When the Au_i defect in sapphire (alumina) (with the pure elements as reservoirs) is calculated with rev-vdW-DF2 with HSE06 band edges (remark: a lower state may be missing; the guest may have taken a host atom's site; not checked against measurements), the formation energy ΔE_f with the Fermi level at the center of the bandgap is 11.34 eV and the favoured charge state with the Fermi energy at the middle of the band gap is 1 e.